Computed values

| compound | system | functional | remark | result |
|---|---|---|---|---|
| amorphous In-Ga oxide (In:Ga = 1:2) | O atom (bonded to 3 Ga at 1.83 to 1.93 Å), defect-free, quenched sample 3 | DFT-r2SCAN | such values missed their lab check; a learned potential made the glass | ¹⁷O quadrupole coupling C_Q (eQV_zz/h) 6.40 MHz; electric-field-gradient (EFG) asymmetry η 0.16 |
| amorphous indium gallium zinc oxide with an atomic ratio of In:Ga:Zn = 2:1:1 | O atom (bonded to 1 In, 2 Ga and 1 Zn; 3.50 Å from the defect) at interstitial H (charge -1; as a hydroxyl; nearest metals In at 2.4 Å, Ga at 2.5 Å, In at 2.8 Å, In at 2.8 Å and In at 3.2 Å) | LAK on r²SCAN geometries | such values missed their lab check; a learned potential made the glass; it may ionize in a larger cell; metals trap two of the electrons, and in HSE06 such forms are almost never as stable as charge +1; includes a lasting rearrangement of the glass | ¹⁷O quadrupole coupling C_Q (eQV_zz/h) 2.15 MHz |
| amorphous Ga-Zn oxide (Ga:Zn = 1:5) | O atom (bonded to 1 Ga and 3 Zn; 3.34 Å from the defect) at interstitial H (charge -1; as a hydroxyl; nearest metals Zn at 2.5 Å, Zn at 2.5 Å, Zn at 2.8 Å, Zn at 2.9 Å and Ga at 3.0 Å) | LAK on r²SCAN geometries | such values missed their lab check; a learned potential made the glass; metals trap two of the electrons, and in HSE06 such forms are almost never as stable as charge +1; includes a lasting rearrangement of the glass | ¹⁷O quadrupole coupling C_Q (eQV_zz/h) 3.32 MHz |
| amorphous indium gallium zinc oxide with an atomic ratio of In:Ga:Zn = 1:3:6 | O atom (bonded to 1 Ga and 2 Zn; 2.86 Å from the defect) at two interstitial H from a split H2 (charge 0; as one H on metal and a hydroxyl; the metals nearest to either H are Zn at 1.7 Å, Zn at 1.8 Å, Ga at 2.3 Å, Zn at 2.5 Å and In at 2.7 Å) | HSE06 on r²SCAN geometries | such values missed their lab check; a learned potential made the glass | ¹⁷O quadrupole coupling C_Q (eQV_zz/h) 5.24 MHz |